TiVO4 [Cmmm], on the lattice of TiNbO4
functional: DFT (PBEsol)
average nearest-neighbor distance ⟨d$_{NN}$⟩: 1.951 angstrom
mean distance between the vanadium site and the 6 closest atoms: 1.971 angstrom

AgIn [Fd-3m]
functional: DFT-LDA
cell volume per atom: 19 A^3/atom

Mo₃ReS₈ [Imm2], +1.5% biaxial strain in the (010) plane, other dimensions held
functional: PBE+D3(BJ)
average nearest-neighbor distance ⟨d$_{NN}$⟩: 2.399 angstrom
smallest first-neighbour distance of molybdenum: 2.401 angstrom
d$_{max}$ from Mo to its first coordination shell: 2.446 angstrom

TiTa [Pm-3m]
functional: DFT (PBEsol)
cell volume per atom: 17 A^3/atom